Calculated properties

PBE predicts that a Te_{P} center in gallium monophosphide (substitution level 1/16) has a lattice parameter a of 5.560 angstrom, a doped-site bond distance d_avg, averaged over the 4 nearest neighbours of 2.692 angstrom and a lattice volume change on a per-atom basis of 3.248 %. r2SCAN+D3(BJ) gives MoSSe (Pnma, #62) a lattice parameter a of 12.82 angstrom, a unit cell dimension b of 3.233 angstrom, a lattice constant c of 5.591 angstrom, a crystal density of 5.931 g/cm^3, an average distance from each atom to its closest neighbor of 2.440 angstrom and an average interlayer spacing of 6.410 angstrom. PBE gives a Pb_{Bi} center (site 3 of 3) in platinum dibismuthide (P31m, #157) (x_Pb = 16.7%) a lattice parameter a of 6.721 angstrom, a lattice constant c of 6.235 angstrom, a doped-site bond distance d_avg, averaged over the 3 nearest neighbours of 2.927 angstrom and a lattice volume change on a per-atom basis of -0.056 %. r2SCAN predicts that D023 zirconium trialuminide (I4/mmm, #139) has a lattice parameter a of 3.997 angstrom and a lattice constant c of 17.22 angstrom. As measured, ZrAl3 (I4/mmm) has a = 4.01, c = 17.32 Å (tetragonal). r2SCAN gives a Ga_{Au} center in pyrite-type gold diantimonide (substitution level 1/8) a lattice parameter a of 6.739 angstrom, a doped-site bond distance d_avg, averaged over the 6 nearest neighbours of 2.829 angstrom and a lattice volume change on a per-atom basis of 0.409 %. PBE gives As substituting for Te (next to 4 Bi and 2 Sb) in BiSbTe3 (Immm) (16.7% As) a lattice parameter a of 4.290 angstrom, a unit cell dimension b of 6.361 angstrom, a lattice constant c of 24.02 angstrom, a doped-site bond distance d_avg, averaged over the 6 nearest neighbours of 3.121 angstrom and a lattice volume change on a per-atom basis of -1.186 %. PBEsol predicts that TaNb2CN2 (P-6m2, #187) has a lattice parameter a of 2.962 angstrom and a lattice constant c of 8.564 angstrom. PBE predicts that a Ta_{Mo} center in WMo2Si6 (C222, #21) (x_Ta = 12.5%) has a lattice parameter a of 4.635 angstrom, a unit cell dimension b of 8.031 angstrom, a lattice constant c of 6.604 angstrom, a doped-site bond distance d_avg, averaged over the 10 nearest neighbours of 2.652 angstrom and a lattice volume change on a per-atom basis of 0.663 %. PBE gives ordered Hf0.5Ti0.5S2 (Pc, #7) a lattice parameter a of 6.032 angstrom, a unit cell dimension b of 6.187 angstrom, a lattice constant c of 6.290 angstrom, a crystal density of 5.088 g/cm^3, an average distance from each atom to its closest neighbor of 2.457 angstrom and a conventional unit-cell parameter β of 99.67 °. r2SCAN predicts that a Fe_{Ti} center (site 1 of 4) in Hf2Ti4C3N3 (Cm, #8) (x_Fe = 12.5%) has a lattice parameter a of 15.96 angstrom, a unit cell dimension b of 3.105 angstrom, a lattice constant c of 5.380 angstrom, a doped-site bond distance d_avg, averaged over the 6 nearest neighbours of 2.164 angstrom and a lattice volume change on a per-atom basis of -1.219 %. PBE predicts that CdHgSeTe (P3m1) has a lattice parameter a of 4.545 angstrom, a lattice constant c of 7.446 angstrom, a crystal density of 6.478 g/cm^3, an average distance from each atom to its closest neighbor of 2.750 angstrom and a shortest nearest-neighbor distance of 2.716 angstrom. PBE+D3(BJ) predicts that Cl substituting for S (site 1 of 3) in Zr2S3Se (P3m1) (1 in 12) has a lattice parameter a of 3.642 angstrom, a lattice constant c of 11.64 angstrom, a doped-site bond distance d_avg, averaged over the 3 nearest neighbours of 2.671 angstrom and a lattice volume change on a per-atom basis of -0.104 %. PBEsol gives an Au_{Mg} center (site 3 of 5) in Mg5ZnO6 (Amm2, #38) (substitution level 1/20) a lattice parameter a of 4.217 angstrom, a unit cell dimension b of 3.517 angstrom, a lattice constant c of 18.28 angstrom, a doped-site bond distance d_avg, averaged over the 5 nearest neighbours of 2.236 angstrom and a lattice volume change on a per-atom basis of 1.648 %. PBE predicts that a Be_{Al} center (next to 4 As) in Al3As2Sb (P3m1, #156) (x_Be = 3.7%) has a lattice parameter a of 4.139 angstrom, a lattice constant c of 10.26 angstrom, a doped-site bond distance d_avg, averaged over the 4 nearest neighbours of 2.351 angstrom and a lattice volume change on a per-atom basis of -1.222 %. rev-vdW-DF2 predicts that ZrTaTe4 (P-3m1, #164) has a lattice parameter a of 3.791 angstrom and a lattice constant c of 13.51 angstrom. PBEsol gives In2Al3P5 (Imm2) a lattice parameter a of 3.977 angstrom, a unit cell dimension b of 19.92 angstrom, a lattice constant c of 5.620 angstrom, a crystal density of 3.471 g/cm^3, an average distance from each atom to its closest neighbor of 2.395 angstrom and a mean bond length at the P site for 4-fold coordination of 2.439 angstrom.